Calculated properties

[DFT-r2SCAN] Pca2₁ HfO₂ with 6.25% Si on the cation sites, (001)-oriented film, ε = -3% (biaxial), one Hf₃₀Si₂O₆₄ special quasirandom structure, monodomain, x1 along the long cell axis, x3 along P referenced to fluorite (remark: not checked against measurements): elastic constant C44 = 97 GPa, elastic constant C55 = 103 GPa, elastic constant C66 = 144 GPa
[DFT-PBEsol] polar orthorhombic (Pca21) ZrO₂ with Gd on 6.25% of the cation sites and compensating vacancies on 1.56% of the O sites, (111)-oriented film, ε = 0% (biaxial), one Zr₃₀Gd₂O₆₃ special quasirandom structure, monodomain, x1 along the long cell axis, x3 along P referenced to fluorite (remark: not checked against measurements): elastic constant C44 = 70 GPa, elastic constant C55 = 72 GPa, elastic constant C66 = 105 GPa
[r2SCAN+rVV10] Pca2₁ HfO₂ with 25% Ti on the cation sites, fully relaxed, one Hf₂₄Ti₈O₆₄ special quasirandom structure (SQS), single-domain, x_1 along the long axis and x_3 along P, with P referenced to fluorite (remark: not checked against measurements): elastic constant C44 = 87 GPa, elastic constant C55 = 73 GPa, elastic constant C66 = 123 GPa
[DFT-r2SCAN] lanthanum- and titanium-doped Pca2_1 ZrO₂ with the two dopants on 6.25% and 3.12% of the cation sites respectively and 1.56% of the O sites vacant for charge compensation, fully relaxed, one Zr₂₉La₂TiO₆₃ special quasirandom structure (SQS), single-domain, x_1 along the long axis and x_3 along P, with P referenced to fluorite (remark: not checked against measurements): elastic constant C44 = 76 GPa, elastic constant C55 = 60 GPa, elastic constant C66 = 96 GPa
[DFT (LDA)] polar orthorhombic (Pca21) HfO₂ with La on 6.25% of the cation sites and compensating vacancies on 1.56% of the O sites, (001)-oriented film, ε = +2% (biaxial), one Hf₃₀La₂O₆₃ special quasirandom structure, monodomain, x1 along the long cell axis, x3 along P referenced to fluorite (remark: not checked against measurements): elastic constant C44 = 86 GPa, elastic constant C55 = 72 GPa, elastic constant C66 = 104 GPa
[r2SCAN+rVV10] polar orthorhombic (Pca21) Hf₀.₅Zr₀.₅O₂ with Sr on 3.12% of the cation sites and compensating vacancies on 1.56% of the O sites, fully relaxed, one Zr₁₆Hf₁₅SrO₆₃ special quasirandom structure (SQS), single-domain, x_1 along the long axis and x_3 along P, with P referenced to fluorite (remark: not checked against measurements): elastic constant C44 = 89 GPa, elastic constant C55 = 86 GPa, elastic constant C66 = 120 GPa
[r2SCAN+rVV10] polar orthorhombic (Pca21) ZrO2 with Mg on 3.12% of the cation sites and Mo on 3.12% of the cation sites, stress-free, one quasi-random Zr30MgMoO64 cell, single domain, axis 1 the long one and 3 along the polarization as counted from fluorite (remark: not checked against measurements): elastic constant C44 = 83 GPa, elastic constant C55 = 82 GPa, elastic constant C66 = 117 GPa
[DFT-r2SCAN] polar orthorhombic (Pca21) HfO₂, biaxially strained (0%) (101) film, monodomain state, direction 1 the long axis and direction 3 the polar axis, with P measured from fluorite (remark: not checked against measurements): elastic constant C44 = 98 GPa, elastic constant C55 = 94 GPa, elastic constant C66 = 138 GPa
[r2SCAN+rVV10] polar orthorhombic (Pca21) HfO₂ with Pb on 3.12% of the cation sites and compensating vacancies on 1.56% of the O sites, fully relaxed, one Hf₃₁PbO₆₃ special quasirandom structure (SQS), single-domain, x_1 along the long axis and x_3 along P, with P referenced to fluorite (remark: not checked against measurements): elastic constant C44 = 95 GPa, elastic constant C55 = 93 GPa, elastic constant C66 = 128 GPa